First-principles data

[r²SCAN] GeSi3O8 (space group P3221): atomic volume = 12.8 Å³/atom
[Boltzmann equation in r2SCAN+U] Mo2O3 (space group R-3c): r2SCAN+U average phonon linewidth-to-frequency ratio at 300 K = 0.8 %
[r²SCAN] BaLaF5 (space group C2/c): ε_∞ (r2SCAN) = 2.47
[r2SCAN+rVV10] Ta3S4 (space group P63/m), (10-10) surface plane: surface energy = 0.99 J/m²
[r²SCAN] YBe2B4O8(BO3) (space group Pna21), (101) surface plane (remark: may be polar): surface energy = 1.52 J/m²
[r2SCAN+rVV10] CuMg2InS4 (space group Pmn21), temperature: 300, grain: 20: phonon thermal conductivity along the c axis at 300 K from r2SCAN Boltzmann transport calculations = 6.53 W m-1 K-1
[r2SCAN+rVV10] β-Ti3Au, (110) surface plane: surface energy = 2.59 J/m²
[r²SCAN] CuZn2GaTe4 (space group I-42m): electronic part of the relative permittivity (ε_el) = 9.37
[r2SCAN+rVV10] La4SiO2 (space group R-3m): intermediate principal plasma energy normalized to the largest = 1, total solar absorptance of a smooth, flat surface = 45 %, daylight transmittance at a film thickness of 200 nm = 0.00 %, −Re(ε)/Im(ε) at a wavelength of 555 nm = 0.47, reflectance at 555 nm = 53 %, difference in %R between polarizations (λ = 555 nm) = 8 points
[r2SCAN+rVV10] InSCl (space group P21/c): B_0 = 27 GPa
[a photodiode's simulation (drift-diffusion, with HSE06's gap and AMSET on r2SCAN's bands)] GeSi2O6 (space group C2/c): bandwidth × quantum efficiency = 0.00 GHz, QE at 248 nm = 0.00 %
[r²SCAN] Sc4TiN5 (space group I4/mmm): difference in %R between polarizations (λ = 555 nm) = 2 points